Within r2SCAN, Rb₂GeClI₂Br [Immm] is found to have a ΔE_f of -1.44 eV per atom.

The (110) surface of BaAg3Sb2 [C2/m] (8.8 Å film) was studied in HSE06, where its calculated band gap E_g equals 0.00 eV.

Within HSE06, InV₄C₂Sb [P6̄m2] is found to have an average DOS within approximately ±0.2 eV of the Fermi level of 0.439 states/eV per atom.

Within r2SCAN, a neutral Sc-site vacancy in GaScMg [P31m] (27-atom supercell, referenced to the pure elements) is found to have a ΔE_f of 2.83 eV.

Within LDA, ScInO₃(112̄0) surface [R3m] (6.8 Å slab) (remark: doubtful: it includes the strain energy of another functional's geometry) is found to have a specific surface energy of 1.29 J m⁻².

A neutral O-site vacancy (site 1 of 4) in ordered Mg₀.₁₂₅Zn₀.₈₇₅O [C2] (32 atoms per supercell) was studied in r2SCAN, where its avg. 1NN radial relaxation around the defect (+ outward, − inward) equals -0.213 angstrom and its maximum host-atom displacement Δr_max equals 0.220 angstrom.

Within r2SCAN+D3(BJ)-ATM, P substituting for Cu (4-fold site) in Cu4O3 [I41/amd] (1 in 16) is found to have an average DOS within approximately ±0.4 eV of the Fermi level of 0.278 states/eV per atom, a near-E_F spin polarization of -21.40 %, a cell spin magnetic moment of 5.821 μB and a maximum site-projected spin moment of 0.624 μB.

A neutral S-site vacancy (site 1 of 4) in Sn₄GeS₄Se₆ [P3m1] (45 atoms per supercell) was studied in rVV10 (remark: doubtful: the cell, or its vacuum, may be too small for this result), where its calculated HOMO-LUMO energy gap ΔE_HL equals 0.180 eV.

Within PBEsol, a neutral Mn antisite on the La site in Rh₄MnLa₂Ge₃ [P4̄m2] (30 atoms per supercell) (remark: not the ground state) is found to have an average DOS within approximately ±0.4 eV of the Fermi level of 0.631 states/eV per atom, a near-E_F spin polarization of -11.11 %, a cell spin magnetic moment of 15.24 μB and a maximum site-projected spin moment of 4.242 μB.

Within HSE06, TiBaO₃(100) surface [C2/m] (12.9 Å slab) is found to have a specific surface energy of 0.29 J m⁻².

ScCuOS [P4/nmm] was studied in PBEsol, where its calculated lowest direct band-gap energy E_dir equals 1.508 eV.

A neutral N interstitial in HfTi3C2 [P63/mmc] (48-atom cell) was studied in HSE06, where its average DOS within approximately ±0.4 eV of the Fermi level equals 0.383 states/eV per atom.

Within PBEsol, InLiK₂As₂(110) surface [Cmce] (14.8 Å slab) is found to have an E_vac − E_VBM of 3.65 eV.

SnPb5SeTe2S3 [Pm] was studied in r2SCAN-L, where its calculated band gap E_g equals 0.58 eV.

Within PBEsol, a (100)-oriented film of Al₂GaAuLa (film thickness ca. 9 Å, Miller indices {100} in the underlying tetragonal lattice, Sn substitution at the outermost Al positions) is found to have an electron work function of 4.11 eV.

Within r2SCAN+SOC, AlCu₂Ag [Pmmn] is found to have a volume of 13.6 A^3/atom.

TlK₂Br₃(001) surface [Immm] (20.9 Å slab) was studied in HSE06, where its calculated band gap E_g equals 4.34 eV.

Within r2SCAN, the (100) surface of Zr4PtZn [C2/m] (5.4 Å film) is found to have an average DOS within approximately ±0.2 eV of the Fermi level of 1.279 states/eV per atom.

A substitutional Ru impurity at the Rh site in Al₄RhEuSi₂ [P4/mmm] (1 of 4 replaced) was studied in PBEsol, where its substitution energy E_sub equals 0.83 eV.

Within HSE06, a substitutional Bi impurity at the Sb site in Sc₂SbSe [P6̄m2] (1 of 12 replaced) is found to have an average DOS within approximately ±0.4 eV of the Fermi level of 0.365 states/eV per atom.

A substitutional Li impurity at the Ag site (site 13 of 17) in Cu₃Ag₁₇ [P1] (1 of 34 replaced) was studied in r2SCAN+rVV10 (remark: doubtful), where its average DOS within approximately ±0.4 eV of the Fermi level equals 0.237 states/eV per atom.

Within r2SCAN+rVV10, orthorhombic NiYO₃ perovskite(100) surface (11.0 Å slab) is found to have a magnetic moment of 0.20 μB per atom.

Within r2SCAN+D3(BJ), NbTiHf₂N₄(112̄0) surface [R3m] (4.7 Å slab) is found to have a calculated band gap E_g of 0.00 eV.

CuBi₂O₄(100) surface [I4/mmm] (5.9 Å slab) was studied in HISS, where its calculated band gap E_g equals 0.00 eV. Experimentally, bulk CuBi2O4 (P4/ncc) has a band gap of 1.7 eV.

A neutral Sr-site vacancy in Ga₂Mg₄Sr [Cmmm] (42 atoms per supercell) was studied in r2SCAN, where its avg. 1NN radial relaxation around the defect (+ outward, − inward) equals -0.026 angstrom and its maximum host-atom displacement Δr_max equals 0.119 angstrom.

Within HSE06, neutral H in an interstitial position in Rb₃As₂ [C2/c] (supercell of 30 atoms, under arsenic-rich conditions) (remark: doubtful: it includes the strain energy of another functional's geometry) is found to have a ΔE_f of -0.44 eV.

Within HSE06, InGa3P3As [R3m] is found to have a volume of 22.3 A^3/atom.

HfSc₂N₃ [P3̄m1] was studied in r2SCAN+SOC, where its average DOS within approximately ±0.4 eV of the Fermi level equals 0.174 states/eV per atom.

Within r2SCAN+D3(BJ), Fe₄S₂TeSe [P4mm] is found to have a volume of 17.9 A^3/atom.

Ti₅Te₄(101) surface [I4/m] (3.4 Å slab) was studied in r2SCAN, where its specific surface energy equals 1.01 J m⁻².

Within PBEsol, a substitutional Sb impurity at the Ir site (site 2 of 2) in Ir₃Fe [P4/mmm] (1 of 24 replaced) (remark: doubtful) is found to have a cell spin magnetic moment of 0.562 μB.

Within HSE06, TiZrN(001) surface [C2/m] (19.7 Å slab) (remark: doubtful: it includes the strain energy of another functional's geometry) is found to have a specific surface energy of 1.86 J m⁻².